Calculations on a (001)-oriented rock-salt MgO/ZnO superlattice (P4/mmm phase, 3/1 cation-layer periodicity, no external stress) with r2SCAN+rVV10 (remark: not checked against measurements) yield an average length of the bonds to magnesium of 2.101 Å, a minimum bond length around Mg of 2.079 Å, an effective co-ordination number of magnesium of 6, a largest Mg displacement magnitude u_max from ideal positions of 0.00 Å, an average length of the bonds to zinc of 2.111 Å and a minimum bond length around Zn of 2.104 Å.